hybrid DFT (HSE06) predicts that the zirconium titanium iron arsenide Zr₂Ti₄FeAs₂ (space group #38) (lattice parameters set to Hf₄Zr₂FeAs₂ values) has an electronic DOS in a window of about ±0.2 eV centered on the Fermi energy of 0.641 states/eV per atom.
DFT (r2SCAN) predicts that V7Ag (space group I4/mmm) has a calculated density of 7.024 g/cm3, a mean NN distance of 2.556 Å, a lattice parameter a of 4.245 Å, a c-axis length of 12.19 Å and an average Ag-site bond length (8 nearest neighbors) of 2.670 Å.